{"formula": "Be4Si3GeP2Sb2As4", "sg": "P1", "xc": "B1WC", "remark": "doubtful: it includes the strain energy of another functional's geometry", "ΔE_mix vs. P1 Be2Ge2PSbAs2 and P1 Be2Si2PSbAs2 [meV per atom]": -1.962}